Simulation summary

LaY3Si6N8O6 [#8]; DFT (PBEsol); average nearest-neighbor distance at the 9-coordinate La site 2.643 Å